Calculated properties

LAK on r2SCAN geometries gives a Zn atom (bonded to 4 O; 3.22 Å from the defect) at an O vacancy (charge 0; the missing O was bonded to 1 Ga and 3 Zn; nearest metals Zn at 1.5 Å, Zn at 1.6 Å, Zn at 1.6 Å, Ga at 2.6 Å and Zn at 3.2 Å) in amorphous GaZnO_x (Ga/Zn = 1/5) (remark: such values missed their lab check; a learned potential made the glass) a quadrupole coupling C_Q of ⁶⁷Zn of 39.4 MHz.
r2SCAN+rVV10 predicts that the reaction O-Co(iPr-amd)* + H2 → O-CoH* + HiPr-amd (co-reactant's ligand exchange; following O-H* + Co(iPr-amd)2 → O-Co(iPr-amd)* + HiPr-amd; the grafted Co is bonded to one O and one OH of the surface; iPr-amd = N,N'-diisopropylacetamidinato) on α-cristobalite SiO2(101) with 4.9 single silanols per nm² (1.63 nm² cell) (remark: the reference surface isn't in its lowest form; the reference surface relaxed to a lower form) has a zero-point correction to the activation barrier (from the adsorbed state) of 0.04 eV, a zero-point correction to the transition-state energy (relative to the separated reactants) of 0.10 eV, a zero-point correction to the adsorption energy before reaction of 0.06 eV and a zero-point correction to the reaction energy (from the separated reactants to the separated products) of 0.20 eV.
B2GP-PLYP-D3(BJ)//ωB97X-D3(BJ) gives gaseous ScCl2(OtBu) (name: (tert-butoxo)dichloroscandium) (remark: not checked against measurements) a vertical ionization energy of 10.56 eV, an adiabatic ionization energy of 9.65 eV, a vertical electron affinity of 0.89 eV, an adiabatic electron affinity of 1.12 eV and an anion vertical detachment energy of 1.37 eV.
PBEsol ΔSCF on r2SCAN geometries gives interstitial Ru in wurtzite GaN (P63mc) (charge 0, atom: Ga with 3 N at 1.89 to 2.16 Å and 1 Ru at 2.25 Å, 2.2 Å from the defect) (remark: such values missed their lab check, which had only other elements; the ground state's spin is unsure) a core-level Ga 2p binding-energy shift (relative to the perfect crystal) of -0.18 eV.
DD-RSH-CAM predicts that interstitial Mn in HfSiO4 (I41/amd) (remark: a lower state may be missing; this method missed its lab check on levels) has an emission width at 300 K (hole capture at charge +1) of 0.69 eV.
RPBE//rev-vdW-DF2 gives the reaction TaBr* → Ta* + Br* on Al-terminated Al3Ta(110) precovered with 2.9 I per nm² (1.4 nm² cell) an energy of the transition state less that on the clean surface, both relative to the gas of -0.92 eV.
DFT-r2SCAN gives the Va_N–Be_Al pair in AlN (charge +1, Cs symmetry, atom: the defect's Be, with 3 N as neighbours) a single-atom (Einstein) wavenumber (stiffest axis, with all other atoms held) of 673 cm-1, a single-atom (Einstein) wavenumber (middle axis, with all other atoms held) of 651 cm-1 and a single-atom (Einstein) wavenumber (softest axis, with all other atoms held) of 523 cm-1.
LDA on r2SCAN+rVV10 geometries gives a free-standing (001) film of 6 cation layers cut from polar orthorhombic (Pca21) Hf0.5Zr0.5O2 (polar axis c, Hf and Zr in alternate planes, 1×2 cell, with 2 × (OH⁻ added on the positive face and H⁺ added on the negative face), doped with 1 Be for Hf and 1 O vacancy per 53 Å² cell, dopants in the outermost cation layer at the polarization's negative face) (remark: not checked against measurements; includes a lasting rearrangement of the host; sensitive to the arrangement of H) a change on doping in the vacuum-level step (polarization's positive face minus polarization's negative face) of -0.27 eV.
HSE06 on r2SCAN+rVV10 geometries predicts that polar orthorhombic (Pca21) ZrO2 with Ga on 12.5% of the cation sites and compensating vacancies on 3.12% of the O sites (ε_xx = ε_yy = 0% referred to the polar phase's (111) plane, this phase's own lowest-energy orientation, one SQS realization, Zr28Ga4O62) (remark: not checked against measurements; the polar phase is strongly distorted; the best-oriented polar phase is strongly distorted) has an energy relative to the polar Pca21 film of -2.0 meV per formula unit.
binary-encounter-Bethe (BEB) theory on G0W0 levels//ωB97X-D3(BJ) predicts that gaseous AlMe3(NMe3) (name: trimethyl(trimethylamine)aluminium) (remark: not checked against measurements) has a total electron-impact ionization cross section at 70 eV of 24.9 Å², a total electron-impact ionization cross section at 100 eV of 23.9 Å², a total electron-impact ionization cross section at 200 eV of 18.6 Å², a total electron-impact ionization cross section at 500 eV of 10.7 Å² and a total electron-impact ionization cross section at 1000 eV of 6.44 Å².
DFT-HSE06 predicts that vanadium (V, which isn't a vacancy) on Ti's site in anatase TiO2 (I41/amd) (charge 0, spin 1/2, about Cs symmetry, nucleus: Ti with 6 O at 1.90 to 1.99 Å, 3.01 Å from the atom with the most spin, mean of 2 alike) (remark: hardly checked against measurements for such a metal) has a principal ⁴⁷Ti hyperfine value (smallest in size) of -4.11 MHz, a principal ⁴⁷Ti hyperfine value (middle in size) of -4.55 MHz, a principal ⁴⁷Ti hyperfine value (largest in size) of -5.36 MHz and a core-polarization part of the isotropic ⁴⁷Ti hyperfine coupling of 0.20 MHz.
DFT-r2SCAN gives CdTe (F-43m) (in shear on (001) along [100], other stresses relaxed) a strain normal to the plane (at 28% shear strain) of 11.7 %.
RPBE on rescaled r2SCAN geometries gives interstitial B paired with interstitial O in Ru (P63/mmc, no. 194) (supercell of 96 sites, d(B–O) = 4.14 Å, no host neighbors in common, CN(B–Ru) = 6, CN(O–Ru) = 4) (remark: not checked against measurements; may not be converged with the cell's size) a binding energy (positive if they attract) of 0.051 eV.
BEEF-vdW on rev-vdW-DF2 geometries gives an ordered monolayer of the phosphonic acid C7H9O3P (R-PO(OH)2 → RPO3H* + ½ H2, R = benzyl) on adsorbate-free Pt(111) surface (remark: not checked against measurements; a small difference, which magnifies errors) a reaction energy per added molecule (on going from 4.28 to 5.00 per nm², negative if favourable) of 1.2 eV.
DFT-HSE06 gives Ir on Hf's site in HfO2 (P42/nmc) (remark: this charge state isn't settled) a distance from the Ir atom to its nearest neighbour, O (charge +1) of 1.86 Å, a displacement of the Ir atom from the lattice site (charge +1) of 0.37 Å, a distance from the Ir atom to its nearest neighbour, O (charge 0) of 1.94 Å, a displacement of the Ir atom from the lattice site (charge 0) of 0.34 Å, a distance from the Ir atom to its nearest neighbour, O (charge -1) of 2.03 Å and a displacement of the Ir atom from the lattice site (charge -1) of 0.39 Å.
HISS gives O_i in hexagonal La2O3 (P-3m1, no. 164) (N↑ − N↓ equivalent to 1 μB at q = -1 and 0 μB at q = -2) (remark: one charge is never the lowest (negative U)) a mass-weighted displacement ΔQ between the charge states (-1/-2) of 3.99 amu^½ Å and a largest displacement of an atom between the charge states (-1/-2) of 0.19 Å.
r2SCAN ΔSCF on r2SCAN+rVV10 geometries predicts that a Ta atom (bonded to 5 N, and to N of the surface) of intact adsorbed Ta(NMe2)5 on bare β-Si3N4 (0001) surface (adsorbate coverage of 0.67 per nm²) (remark: not checked against measurements; the surface is metastable, as it has a lower form; at best metastable, as a reacted form is lower; less sure, as electrons probably drifted into a level that the hole pulls down; less sure for a transition metal in a compound) has a core-level Ta 4f7/2 binding-energy shift (relative to Ta bonded to 5 N in gaseous Ta(NMe2)5) of 2.04 eV and a final-state (screening) part of the Ta 4f7/2 shift (relative to Ta bonded to 5 N in gaseous Ta(NMe2)5) of -1.16 eV.
PBEsol ΔSCF on r2SCAN+rVV10 geometries gives an N atom (bonded to 2 C and Si) of intact adsorbed SiH(NMe2)3 on clean cubic TaN(100) in a distorted geometry (adsorbate coverage of 0.65 per nm²) (remark: its lab check passed, but had no case like this; the thin slab distorts; the surface is metastable, as it has a lower form; the slab is probably too thin, so it may be 0.4 eV off; the hole is probably overscreened in this small cell) a core-level N 1s binding energy (from the Fermi level, calibrated to one measured line) of 399.41 eV and a core-level N 1s binding-energy shift (relative to the substrate's own line) of 0.77 eV.
HSE06 on r2SCAN+rVV10 geometries predicts that polar orthorhombic (Pca21) ZrO2 with Sc on 12.5% of the cation sites and compensating vacancies on 3.12% of the O sites ((111) film, biaxial strain ε = 0%, one Zr28Sc4O62 quasirandom cell, lowest-lying unconstrained +P to −P path found, 32 f.u.) (remark: the polar phase is strongly distorted) has a calculated band gap (at the transition state) of 5.35 eV.
PBEsol on r2SCAN geometries predicts that Ag_C in Ti3SiC2 (P63/mmc, no. 194) (remark: not checked against measurements) has a solution energy (against bulk Ag and diamond) of 6.34 eV.
r2SCAN+rVV10//rev-vdW-DF2 predicts that the reaction Ir(C2H4)2(Cp)* → Ir(C2H4)2* + (Cp)* on Si-terminated IrSi(011) (axes b < a < c) (remark: this method puts whole depositions too far uphill) has a reaction energy (each species adsorbed separately) of -1.41 eV.
HSE06 ΔSCF on r2SCAN geometries predicts that a Ga atom (neighbours O at 1.80, 1.89 and 1.92 Å; H at 1.59 and 2.01 Å; nearest metal Ga at 2.91 Å; 1.59 Å from the defect) at an O vacancy holding two H (charge 0; as two H on metals; the missing O was bonded to 2 In and 1 Ga; nearest metals Ga at 1.8 Å, In at 2.1 Å, In at 2.5 Å, Ga at 3.0 Å and Zn at 3.0 Å) in amorphous In-Ga-Zn-O (In:Ga:Zn = 2:3:1) (remark: not checked against measurements; a learned potential made the glass) has a core-level Ga 2p binding-energy shift (relative to its element's mean in the defect-free film) of 0.10 eV.
harmonic transition-state theory on RPBE//rev-vdW-DF2 predicts that the reaction Al(acac)(CH3)2* → Al(acac)(CH3)* + CH3* on Al/Ru-terminated RuAl(110) (acac: acetylacetonate) has a log10 of the forward rate constant in s⁻¹ (200 °C) of 12.1, a log10 of the forward rate constant in s⁻¹ (300 °C) of 12.2, a log10 of the forward rate constant in s⁻¹ (400 °C) of 12.2, a log10 of the backward rate constant in s⁻¹ (300 °C, per site at unit coverages) of 11.9 and a log10 of the reaction probability per collision from the gas (300 °C) of -9.0.
HSE06 on r2SCAN geometries gives an O atom (bonded to 3 In and 1 Zn; 3.03 Å from the defect) at interstitial H (charge -1; as H on metal; nearest metals In at 1.9 Å, In at 2.1 Å, Zn at 2.7 Å, Zn at 2.9 Å and In at 3.1 Å) in amorphous In-Ga-Zn-O (In:Ga:Zn = 5:1:6) (remark: such values missed their lab check; a learned potential made the glass; usually not the lowest form at this charge; the sign means little, as η is near 1) a quadrupole coupling C_Q of ¹⁷O of -3.86 MHz.
r2SCAN-D4 on a saddle from the learned potential OrbMol-v2 predicts that the gas-phase protolysis NbH3Cp2 + N2H4 → NbH2(NH2NH)Cp2 + H2 (remark: not checked against measurements; DFT didn't confirm this saddle) has a transition-state electronic energy relative to the separated reactants (singlet path) of 192.9 kJ/mol.
PBE0-D3(BJ)/SMD//B3LYP-D4 predicts that the aqueous reaction in which the HO2⁻ anion oxidizes the germanium–silicon bond of the SiGe model cluster GeH2F-SiH3 (stepwise oxidation mechanism, 3 additional explicit waters, etchant concentration 1 mol/L) (remark: this method missed its lab check; no saddle was found, so a constrained structure stands in for it; in ωB97M-V/SMD it lies below a neighboring minimum, so is no barrier from that side) has a Gibbs energy of the first transition state relative to the separated reactants (Ge-O forms, 25 °C) of 13.3 kJ/mol.
HSE06 (partly with r2SCAN force constants) + T-matrix and Boltzmann transport predicts that Cd on Si's site in 4H-SiC (P63mc) (4H polytype, hexagonal (h) Si site, charge +1, 3 unpaired electrons, no free-carrier scattering, averaged over directions) (remark: the same calculation in r2SCAN missed its lab check on dopants that give free carriers; the defect's scattering is probably a little low; leaves out scattering by the defect's spin or reorientation; from a small supercell, whose images affect the defect strongly) has a lattice thermal conductivity at 300 K (1e17 defects/cm³) of 465 W/(m K), a lattice thermal conductivity at 300 K (1e18 defects/cm³) of 433 W/(m K), a lattice thermal conductivity at 300 K (1e19 defects/cm³) of 335 W/(m K) and a lattice thermal conductivity at 300 K (1e20 defects/cm³) of 161 W/(m K).
DFT-PBEsol gives zb-Al0.75Sc0.25N with 2.08% P on the anion sublattice (unstressed, disorder represented by a single Al36Sc12PN47 quasirandom cell) (remark: not checked against measurements) an energy relative to the wurtzite phase of 93.8 meV per formula unit.
ωB97X-D3(BJ) gives the precursor complex in the gas-phase ligand metathesis of GeH3Cl with AlH3 giving GeH4 and AlH2Cl (singlet state) an entropy at 298 K and 1 bar relative to the separated reactants of -117.7 J/(mol K) and a total Hirshfeld charge on the first reactant's atoms of 0.26 e.
TASK on r2SCAN geometries predicts that SiGe (space group F-43m) doped with 3.7×10²⁰ cm⁻³ Mg occupying 1.56% of the Ge sublattice (ordered alloy, neutral dopants in a periodic supercell, undoped r2SCAN lattice parameters, without SOC) (remark: not checked against measurements; its carriers are neither clearly free nor bound) has an energy of the conduction valley at L relative to the band edge (undoped host) of 0.541 eV and a change on doping in the energy of the conduction valley at L relative to the band edge of -0.007 eV.
r2SCAN on HSE06 geometries predicts that the H_i–H_i pair in theta-Al2O3 (charge +1, spin 1/2, about C1 symmetry, nucleus: O with 3 Al at 1.74 to 1.83 Å, 2.46 Å from the atom with the most spin) (remark: this charge is never the stable one; in a test radical the isotropic part was over 25% off the all-electron value) has an isotropic ¹⁷O hyperfine coupling a of -33.9 MHz and an axial ¹⁷O hyperfine coupling b (A∥ = a + 2b) of -7.36 MHz.
DFT-r2SCAN predicts that the 12 O atoms (those within 4 Å of the defect) at an O vacancy (charge 0; the missing O was bonded to 3 Ga; nearest metals Ga at 1.4 Å, Ga at 1.7 Å, Ga at 2.4 Å, Ga at 3.5 Å and In at 3.6 Å) in amorphous In-Ga-Zn-O (In:Ga:Zn = 1:4:1) (remark: not checked against measurements; a learned potential made the glass) has a mean initial-state O 1s binding-energy shift (relative to the same atoms without the defect) of 0.02 eV.